Experiment gives undoped ZnTiO3 (R-3) a band gap of 3.1 eV. BEEF-vdW predicts that Ta substituting for Ti (Ta_Ti) in LN-type zinc metatitanate (substitution level 1/14) has a theoretical max. energy gap near EF of 2.855 eV and a theoretical HOMO-LUMO energy gap ΔEHL of 0.000 eV.
N12 gives CoZn3Te4O12 [P-1] a highest spin magnetic moment among all atomic sites of 2.481 μ_B and an enthalpy of mixing ΔH_mix from the Pnma end members CoTeO3 and ZnTeO3 of 1.481 meV per atom.